DFT results

We ran r2SCAN on the (0 1 1) Na11Sb3S16 surface (P1) and found that its surface formation energy is 0.24 J/m².

We ran r2SCAN on the (1 0 2) Ru3Nb4O14 surface (P42/mnm) and found that its surface formation energy is 1.54 J/m².

When the (2-1-12) surface of Sc6HfZr2N6 (P-31m) is calculated with r2SCAN+rVV10, the surface formation energy is 1.66 J/m².

We ran r2SCAN on the (01-1) surface of La16SmIr15O48 (P-1) and found that its surface formation energy is 1.41 J/m².

When the (1 0 0) Y3As5O12 surface (I-43m) is calculated with r2SCAN, the surface formation energy is 0.73 J/m².

We ran r2SCAN on the (0001) Hg4Ti2Te3S surface (P-3m1) and found that its surface formation energy is 0.04 J/m².

We ran r2SCAN+rVV10 on the (1 0 0) Ba5BeB2N6 surface (P4/mmm) and found that its surface formation energy is 0.77 J/m².

When the (1 1 0) AgAu2TaSe4 surface (P-42m) is calculated with r2SCAN+rVV10, the surface formation energy is 0.55 J/m².

When the (1 1 1) ordered Hf0.5Ti0.5W2 surface (F-43m) is calculated with r2SCAN, the surface formation energy is 3.31 J/m².

We ran PBEsol on the (3 2 1) VW4Ge2Si surface (I4/mcm) and found that its surface formation energy is 2.31 J/m².

When the (1 0 1) Ba2HfZrN4 surface (I-4) is calculated with r2SCAN (remark: perhaps lowered by a distortion), the surface formation energy is 1.28 J/m².

We ran r2SCAN on the (11-23) surface of SrTa2O6 (R32) (remark: perhaps lowered by a distortion) and found that its surface formation energy is 1.10 J/m².

When the (0 1 0) Sc2Si3 surface (Cmcm) is calculated with r2SCAN, the surface formation energy is 0.82 J/m².

When the (10-11) surface of MgPt3 (R-3m) is calculated with r2SCAN+rVV10 (remark: perhaps lowered by a distortion), the surface formation energy is 1.60 J/m².

We ran r2SCAN+rVV10 on the (11-20) Al13AsP10S3 surface (P3) and found that its surface formation energy is 1.01 J/m².

When the (1-10) surface of Li2CaMg4Al2N6 (P-1) is calculated with r2SCAN, the surface formation energy is 1.44 J/m².

When the (010) surface of beta-FeMoO4 (C2/m) is calculated with r2SCAN+U+rVV10, the surface formation energy is 0.56 J/m².

We ran r2SCAN on the (1 0 0) ZrPtGe surface (Pnma) and found that its surface formation energy is 2.13 J/m².

We ran r2SCAN on the (010) surface of ThRh (Cmcm) and found that its surface formation energy is 1.11 J/m².

When the (02-21) Na3Al13Te20 surface (R3) is calculated with r2SCAN+rVV10, the surface formation energy is 0.38 J/m².

We ran r2SCAN on the (1 0 1) CdPdIn2Te4 surface (I-42m) (remark: perhaps lowered by a distortion) and found that its surface formation energy is 0.25 J/m².

When the (0001) Lu2O2S surface (P-3m1) is calculated with r2SCAN, the surface formation energy is 1.12 J/m².

When the (0001) RuIrZn6 surface (P-3m1) is calculated with r2SCAN, the surface formation energy is 1.10 J/m².

We ran r2SCAN+rVV10 on the (30-1) surface of GdIn6GaSe20 (P1) and found that its surface formation energy is 0.24 J/m².